Simulation summary

Calculations on the gas-phase dissociation MoOCl(OEt) → MoCl(OEt) + O with r2SCAN-D4//ωB97X-D3(BJ) (remark: not checked against measurements) yield a bond dissociation energy at 0 K of 6.84 eV.
With ωB97M-V/SMD//B3LYP-D4, we obtain for the third intermediate in the aqueous cleavage of the Si-O bond of SiF3-OAs(OH)2 (a cluster model of arsenic-doped oxide) by H3PO4 (3 further explicit waters, etchant at 1 mol/L, associative path; at this point: adduct) a Si-O Wiberg bond order (bond to the leaving group) of 0.42, an intrinsic atomic orbital charge on the central Si of 1.96 e and an intrinsic atomic orbital charge on the leaving O of -0.76 e.
Calculations on SiCl₄ on Cl-terminated Si₀.₅Ge₀.₅(100)-(2×1), with one Cl per dimer atom (coverage 0.82 per nm², intact) with RPA@PBEsol//r2SCAN+rVV10 (remark: not checked against measurements; one random arrangement of the alloy) yield an adsorption energy (negative if bound) of -0.24 eV.
With PBEsol (partly with r2SCAN force constants) + T-matrix and Boltzmann transport, we obtain for Ir_Si in 3C-SiC (charge +1, no free-carrier scattering, 1e20 defects/cm³) (remark: the same calculation in r2SCAN missed its lab check on dopants that give free carriers; from a small supercell, whose images affect the defect strongly) a lattice thermal conductivity at 300 K (with only the defect's mass change) of 163 W/(m K).
With rev-vdW-DF2, we obtain for the elementary step CHNH₂* → CHNH* + H* on the Si-terminated (210) surface of TiSi (cell with b < c < a) (remark: not checked against measurements) a reaction energy (each species adsorbed separately) of 0.27 eV.
With PBE0-D3(BJ), we obtain for the gas-phase reaction TeCl(NHMe) → TeCl + NHMe (remark: not checked against measurements; spin-orbit coupling is treated only roughly) a bond dissociation enthalpy at 298 K of 210.1 kJ/mol and a reaction entropy at 298 K and 1 bar of 153 J/(mol K).
With ωB97M-V//ωB97X-D3(BJ), we obtain for the gas-phase dissociation P(OH)3⁺ → P(OH)2⁺ + OH (remark: not checked against measurements) a dissociation energy at 0 K of 2.63 eV.
With r2SCAN on r2SCAN+rVV10 geometries, we obtain for an N atom (bonded to H and 2 Si) of intact adsorbed SiMe3(NHSiMe3) on clean C54 TiSi₂(001) surface (coverage 0.64 per nm²) (remark: the thin slab distorts; the surface is metastable, as it has a lower form; a bond of the surface opens; the hole is probably overscreened in this small cell) a Bader charge of N (with the core hole, counting its charge) of -1.59 e and an adsorbate's gain of Bader electrons with the core hole (which overstates the charge transfer) of 0.34.
With RPBE + Boltzmann transport, we obtain for γ-TiAl (remark: the same calculation in r2SCAN missed its lab check) a phonon-limited resistivity at 673 K (along a) of 40.4 μΩ cm, a phonon-limited resistivity at 673 K (along c) of 69.4 μΩ cm and a phonon-limited resistivity at 673 K (averaged over directions) of 47.0 μΩ cm.
With LAK on r2SCAN geometries, we obtain for an O atom (bonded to 2 In and 1 Ga; 2.99 Å from the defect) at interstitial H (charge -1; as H on metal; nearest metals Ga at 1.7 Å, In at 2.0 Å, In at 2.7 Å, Ga at 3.0 Å and In at 3.6 Å) in a-In-Ga-O (cation ratio In:Ga = 1:1) (remark: such values missed their lab check; a learned potential made the glass; usually not the lowest form at this charge; the sign means little, as η is near 1) a quadrupole coupling C_Q of ¹⁷O of -4.55 MHz.
With r2SCAN+rVV10, we obtain for the band of the Si-Ge stretch of GeH3 bonded to Si (mixed with the motion of the slab's own bonds; 2 modes per cell) at the reacting site after the step Ge2H6(g) → GeH3* + GeH3* (at the two atoms of one dimer (bare Si and bare Si)) on otherwise H-passivated Si(001)-(2×1) surface (2.4 nm² cell) (remark: the product may have lower forms) a mean length of the stretching bonds of 2.372 Å and a Cartesian force constant between the bond's two atoms (along the bond) of 8.6 eV/Å².
With optB86b-vdW, we obtain for monolayer H-MoTe2 on a polar monolayer of α-In2Se3-type Ga2S3 (1×1 on 1×1 cells, the polar layer strained to fit, as the polar layer's dipole switches from away from H-MoTe2 to toward it) (remark: not checked against measurements) a change in energy of 1.76 meV/Å², a change in the electrostatic potential step (vacuum above minus below) of 2.705 V, a change in the valence band offset (H-MoTe2's edge minus the polar layer's) of -1.256 eV, a change in the conduction band offset (H-MoTe2's edge minus the polar layer's) of -1.150 eV and a change in the mean electrostatic potential at H-MoTe2's atoms relative to the polar layer's of 1.233 V.
Calculations on P_O in tetragonal ZrO₂ (P4₂/nmc, No. 137) (with the pure elements as reservoirs) with r2SCAN with HSE06 band edges (remark: an unsure finite-size correction; not checked against measurements) yield a formation energy with Fermi level in mid gap of 3.07 eV and a most stable charge with Fermi level in mid gap of 7 e.
Calculations on the reaction HCl* → Cl* + H* on Mo(110) precovered with 8.0 Cl per nm² (1.12 nm² cell) with harmonic transition-state theory on r2SCAN+rVV10//rev-vdW-DF2 (remark: the same calculation in rev-vdW-DF2 missed its lab check on clean surfaces' barriers; the layer rearranges into a higher form than its reference, and a lower one may exist; the saddle is mainly another motion than the bond's breaking) yield a log10 of the forward rate constant in s⁻¹ (200 °C) of 6.5, a log10 of the forward rate constant in s⁻¹ (300 °C) of 7.4, a log10 of the forward rate constant in s⁻¹ (400 °C) of 8.0 and a log10 of the backward rate constant in s⁻¹ (300 °C, per site at unit coverages) of -4.0.
Calculations on HfO₂ in the polar orthorhombic Pca2_1 structure with Y replacing 12.5% and Si replacing 6.25% of the cations, charge-balanced by vacancies on 3.12% of the O sites (stress-free, one quasi-random Hf26Y4Si2O62 cell, single domain, axis 1 the long one and 3 along the polarization as counted from fluorite) with r2SCAN+rVV10 (remark: the polar phase is strongly distorted) yield a clamped-ion elastic constant C33 of 438 GPa.
With LAK on r2SCAN geometries, we obtain for an In atom (bonded to 5 O at 2.12 to 2.15 Å) in a-In-Zn-O (cation ratio In:Zn = 2:1) (defect-free, quenched sample 2) (remark: such values missed their lab check, which had only other elements; a learned potential made the glass) a quadrupole coupling C_Q of ¹¹⁵In of -114 MHz.
With DD-r2SCAN, we obtain for K on Ga's site in wurtzite GaN (P63mc) (in its lowest form at each charge) (remark: not checked against measurements) a relaxation volume (charge -1, Fermi level at the valence band top) of 15.0 Å³, a relaxation volume (charge -1, Fermi level at the conduction band bottom) of 9.0 Å³, a slope of the formation energy with tensile biaxial strain in the (001) plane (charge -1, Fermi level at the valence band top) of -297 meV/%, a slope of the formation energy with tensile strain under uniaxial stress along [100] (charge -1, Fermi level at the valence band top, minimum over orientations) of -105 meV/% and a slope of the formation energy with tensile strain under uniaxial stress along [100] (charge -1, Fermi level at the valence band top, maximum over orientations) of -89 meV/%.
With LDA + Landauer transport, we obtain for the Σ3 (111) symmetric tilt grain boundary about the [11̄0] axis in CsCl-type RuAl, with Co substituting for Ru (3.24 solute atoms per nm²) (remark: the same calculation in r2SCAN missed its lab check on pure metals' clean boundaries; the functionals differ widely on the added resistance; what a magnetic solute adds depends strongly on the functional; the functionals differ on the solute's moment; may not be converged; its magnetic state is unsure) a specific resistance of one spin channel alone (spin up) of 2.38 fΩ m² and a specific resistance of one spin channel alone (spin down) of 2.38 fΩ m².
Calculations on a Zn atom (neighbours O at 1.96, 1.98 and 2.15 Å; H at 1.61 Å; nearest metal Zn at 2.89 Å; 1.61 Å from the defect) at an O vacancy holding two H (charge 0; as two H on metals; the missing O was bonded to 2 In and 1 Zn; nearest metals Zn at 1.9 Å, In at 2.0 Å, In at 2.1 Å, In at 3.1 Å and In at 3.4 Å) in a-In-Zn-O (cation ratio In:Zn = 1:1) with LAK on r2SCAN geometries (remark: such values missed their lab check; a learned potential made the glass; includes a lasting rearrangement of the glass) yield a quadrupole coupling C_Q of ⁶⁷Zn of 33.7 MHz and a field-gradient asymmetry η of 0.23.
Calculations on a single gas-phase pair of neutral Mn and Xe atoms (lowest electronic state found) with scalar-relativistic r2SCAN yield an energy of the next electron configuration found above the lowest (2.4 Å apart) of 0.62 eV, an energy of the next electron configuration found above the lowest (2.6 Å apart) of 0.76 eV and an energy of the next electron configuration found above the lowest (2.8 Å apart) of 0.91 eV.
Calculations on the reaction ScCl₂(SH)(g) + e⁻ → ScCl₂⁻(g) + SH(g) with PBE0-D3(BJ)//ωB97X-D3(BJ) (remark: not checked against measurements) yield a thermochemical threshold energy at 0 K of 2.50 eV.
Calculations on inward diffusion of F at the Al/Sc-terminated Al3Sc(111) surface (1.1 F atoms/nm², from its most stable site on the surface to that up to 2.15 Å deep) with RPBE on rescaled rev-vdW-DF2 geometries (remark: not checked against measurements) yield an overall barrier (without zero-point energy) of 2.14 eV.
Calculations on triclinic RhBi₂ (r2SCAN structure, axes a < b < c) with PBEsol (remark: without dispersion, so weakly bound layers or chains may lie too far apart) yield a product ρλ of resistivity and mean free path (constant mean free path, from the conductivity's mean over directions) of 67.1 ×10⁻¹⁶ Ω m².
Calculations on tetrakis(dimethylamido)hafnium adsorbed on a full inhibitor layer of 1-hexyne (bound by BuCCH → C6H9* + ½ H2; 5.4 per nm²), less one molecule per cell, on clean W(110) surface (1.48 nm² cell) with transition-state theory on optB88-vdW//r2SCAN+rVV10 (remark: not checked against measurements; with estimated vibrations) yield a log10 of the rate constant of molecular desorption in s⁻¹ (150 °C) of 11.4 and a log10 of the rate constant of molecular desorption in s⁻¹ (250 °C) of 12.9.
With ωB97M-V//r2SCAN+rVV10, we obtain for ZrCl₄ on a Ge(100)-(2×1) slab whose dimer atoms each carry one Cl (coverage 0.78 per nm², intact) (remark: not checked against measurements) an adsorption energy (negative if bound) of -0.61 eV.
With binary-encounter-Bethe (BEB) theory on Hartree-Fock orbitals with an ωB97M-V threshold, we obtain for gaseous Ga(SH)3 (name: tris(sulfanyl)gallium) (remark: not checked against measurements) an electron-impact ionization rate coefficient (Maxwellian electrons, kT = 2 eV) of 4.8e-16 m³/s, an electron-impact ionization rate coefficient (Maxwellian electrons, kT = 3 eV) of 3.8e-15 m³/s, an electron-impact ionization rate coefficient (Maxwellian electrons, kT = 5 eV) of 2.4e-14 m³/s and an electron-impact ionization rate coefficient (Maxwellian electrons, kT = 10 eV) of 1.1e-13 m³/s.
With rev-vdW-DF2//r2SCAN+rVV10, we obtain for the reaction Al(CH3)3(g) → Al(CH3)2* + CH3* (dissociative adsorption) at the two atoms of one dimer (bare As and bare As) on bare GaAs(001)-c(4×4) (β structure) (the dimer is the middle one of its block, 1.28 nm² cell) (remark: r2SCAN+rVV10 missed its lab check on barriers) an activation barrier (from the adsorbed state) of 1.45 eV, a transition-state energy (relative to the separated reactants) of 0.88 eV, a reverse barrier of 1.71 eV and an overall barrier (largest rise from any state to a later one) of 1.45 eV.
With ωB97X-D3(BJ), we obtain for gaseous PFCl2 (name: dichlorofluorophosphine) a zero-point energy of 0.170 eV.
Calculations on an O atom (bonded to 2 In and 1 Ga at 1.84 to 2.15 Å) in a-InGaZnO (In:Ga:Zn = 2:1:1) (defect-free, quenched sample 6) with r2SCAN (remark: such values missed their lab check; a learned potential made the glass) yield a quadrupole coupling C_Q of ¹⁷O of 4.00 MHz and a field-gradient asymmetry η of 0.50.
With ωB97M-V//ωB97X-D3(BJ), we obtain for gaseous IrCl2(OH)⁺ (cation of: dichloro(hydroxo)iridium) a ground-state spin multiplicity of 2.
With RPBE//r2SCAN+rVV10, we obtain for the reaction Ti* + F* + Sn(acac)2(g) → Ti(acac)* + SnF(acac)(g) at a top Ti atom (originally bonded to 4 O and 2 F) on fluorinated anatase TiO₂(101), with 10.3 F per nm² (1.16 nm² cell) (remark: not checked against measurements) a reaction energy of the ligand's uptake of 0.26 eV.
Calculations on gaseous Co(SiCl3) (name: (trichlorosilyl)cobalt) with r2SCAN-D4//ωB97X-D3(BJ) (remark: not checked against measurements; a ground state's spin is unsure) yield an adiabatic ionization energy (the cation is rearranged) of 7.85 eV, an adiabatic electron affinity of 1.74 eV and an anion vertical detachment energy of 1.99 eV.